Calculated properties

Formula & Method & Remark & Result \\
\hline
Hf0.57Ti0.24Al0.11Si0.08O1.945 glass & r2SCAN with HSE06's shift & a learned potential made the glass & calculated E_g (Tauc) 4.461 eV; index of refraction (n) for 633 nm light 2.076 \\
Hf0.32Zr0.27Sr0.23Al0.18O1.68 glass & r2SCAN with HSE06's shift & a learned potential made the glass & calculated E_g (Tauc) 5.355 eV; index of refraction (n) for 633 nm light 1.948 \\
Zr0.74La0.2Y0.06O1.87 glass & r2SCAN with HSE06's shift & a learned potential made the glass & calculated E_g (Tauc) 5.244 eV; index of refraction (n) for 633 nm light 2.144 \\
Hf0.53La0.19Y0.19Si0.09O1.81 glass & r2SCAN with HSE06's shift & a learned potential made the glass & calculated E_g (Tauc) 5.527 eV; index of refraction (n) for 633 nm light 2.022 \\
78.6Al2O3-21.4ZrO2 glass (mol%) & r2SCAN with HSE06's shift & a learned potential made the glass & calculated E_g (Tauc) 5.611 eV; index of refraction (n) for 633 nm light 1.761 \\
Al0.74Si0.18Y0.08O1.59 glass & r2SCAN with HSE06's shift & a learned potential made the glass & calculated E_g (Tauc) 6.086 eV; index of refraction (n) for 633 nm light 1.672 \\
amorphous Si48B30Al22 oxynitride with 35% N & r2SCAN with HSE06's shift & a learned potential made the glass & calculated E_g (Tauc) 5.257 eV; index of refraction (n) for 633 nm light 1.692 \\
Hf0.76Ta0.17Zr0.07O2.085 glass & r2SCAN with HSE06's shift & a learned potential made the glass & calculated E_g (Tauc) 5.089 eV; index of refraction (n) for 633 nm light 2.117 \\
Nb0.92Bi0.08O2.42 glass & r2SCAN with HSE06's shift & a learned potential made the glass & calculated E_g (Tauc) 4.158 eV \\
AlSiOxNy glass (Al:Si = 58:42, O:N = 82:18) & r2SCAN with HSE06's shift & a learned potential made the glass & calculated E_g (Tauc) 5.640 eV; index of refraction (n) for 633 nm light 1.676 \\
Ba0.37Hf0.34Ta0.29O1.775 glass & r2SCAN with HSE06's shift & a learned potential made the glass & calculated E_g (Tauc) 5.289 eV; index of refraction (n) for 633 nm light 1.924 \\
amorphous Si55Al45 oxynitride with 46% N & r2SCAN with HSE06's shift & a learned potential made the glass & calculated E_g (Tauc) 5.169 eV; index of refraction (n) for 633 nm light 1.797 \\
Sn0.07Ge0.25Se0.41S0.27 glass & r2SCAN with HSE06's shift & a learned potential made the glass; this method failed a lab check: Tauc gap, between like materials & calculated E_g (Tauc) 1.615 eV \\
Ge0.26Te0.67Se0.07 glass & r2SCAN with HSE06's shift & a learned potential made the glass; this method failed a lab check: Tauc gap, between like materials & calculated E_g (Tauc) 0.620 eV \\
amorphous Ta63Hf37 oxide & r2SCAN with HSE06's shift & a learned potential made the glass & calculated E_g (Tauc) 4.772 eV; index of refraction (n) for 633 nm light 2.086 \\
In0.16Ge0.19As0.05Se0.6 glass & r2SCAN with HSE06's shift & a learned potential made the glass; this method failed a lab check: Tauc gap, between like materials & calculated E_g (Tauc) 1.388 eV \\
Ge0.44As0.2Te0.36 glass & r2SCAN with HSE06's shift & a learned potential made the glass; this method failed a lab check: Tauc gap, between like materials & calculated E_g (Tauc) 0.438 eV \\
Al0.65Hf0.3Ta0.05O1.7 glass & r2SCAN with HSE06's shift & a learned potential made the glass & calculated E_g (Tauc) 5.448 eV; index of refraction (n) for 633 nm light 1.861 \\
SiAlOxNy glass (Si:Al = 69:31, O:N = 83:17) & r2SCAN with HSE06's shift & a learned potential made the glass & calculated E_g (Tauc) 5.890 eV; index of refraction (n) for 633 nm light 1.616 \\
amorphous Zr51Ti28La21 oxide & r2SCAN with HSE06's shift & a learned potential made the glass & calculated E_g (Tauc) 4.413 eV; index of refraction (n) for 633 nm light 2.201 \\
Si0.52Al0.24B0.24O1.76 glass & r2SCAN with HSE06's shift & a learned potential made the glass & calculated E_g (Tauc) 6.993 eV; index of refraction (n) for 633 nm light 1.496 \\
Al0.61P0.28Si0.11O1.835 glass & r2SCAN with HSE06's shift & a learned potential made the glass & calculated E_g (Tauc) 6.560 eV; index of refraction (n) for 633 nm light 1.562 \\
SiAlOxNy glass (Si:Al = 82:18, O:N = 33:67) & r2SCAN with HSE06's shift & a learned potential made the glass & calculated E_g (Tauc) 4.999 eV; index of refraction (n) for 633 nm light 1.894 \\
Si0.55Mg0.35Zr0.1O1.65 glass & r2SCAN with HSE06's shift & a learned potential made the glass & calculated E_g (Tauc) 5.711 eV; index of refraction (n) for 633 nm light 1.636 \\